Lu2CS in P6_3/mmc, no. 194; HSE06 hybrid DFT (remark: doubtful); computed smallest valence-to-conduction band gap at the same k-point: 1.125 eV
CsRbTlInO4 in P2/m; r2SCAN meta-GGA; atomic volume: 17 A^3/atom
SnSe2 in R-3m, no. 166; r²SCAN+D3(BJ); E_onset (α = 10 μm⁻¹): 2.464 eV; reflectivity R(λ = 589 nm): 30.55 %; refractive index n (λ = 589 nm): 3.452; refractive index n (λ = 193 nm): 1.807; optical extinction coefficient at a wavelength of 193 nm: 2.832; vs experiment: SnSe2 (P-3m1): refractive index 3.26 (at 589 nm, middle principal value)
CsAlC2S2O4 in P-1, no. 2; HSE06 hybrid DFT; density ρ: 2.897 g/cc; average nearest-neighbor distance: 1.636 Å; lattice parameter along the a axis: 4.716 Å; unit cell dimension b: 5.215 Å; c-axis lattice parameter: 8.218 Å; mean nearest-neighbor distance d_NN(O): 1.263 Å
Ag5Sn in R32, no. 155; PET-MAD-S 1.6 (machine-learned potential); formation energy: 0.0 eV per atom
LuSbO4 in Cmmm; PET-OMAD-S (machine-learned potential); min. optical phonon freq. at Γ (imag. as negative): -49.88 cm-1
Sn3S4Se2 in C2/m, no. 12, uniaxial strain ∥ [010]: -3%; HSE06+D3(BJ); computed smallest valence-to-conduction band gap at the same k-point: 1.875 eV; E(ε) − E(0): 8.553 meV/atom; longitudinal stress in uniaxial tension (+) or compression (−): -4.110 GPa
HfTiSi in I4/mmm, no. 139; r2SCAN meta-GGA; min. optical phonon freq. at Γ (imag. as negative): 107.8 cm-1
Ce6Ga2ON in Fm-3m, no. 225; DFT (PBEsol); atomic volume: 21 A^3/atom
CaS3 in Aea2, no. 41, -1.5% equibiaxial strain in (001); vdW-DF2; atomic volume: 24 A^3/atom
Mg2TiGeO6 in C2/m, no. 12, in the Mg2SiGeO6 lattice; DFT (PBEsol); min. optical phonon freq. at Γ (imag. as negative): 48.39 cm-1; average high-frequency dielectric constant: 4.798; orientationally averaged refractive index in the long-wavelength limit: 2.191
GaScAl3N5 in P1, no. 1; PET-MAD-S 1.6 (machine-learned potential); compression modulus: 186 GPa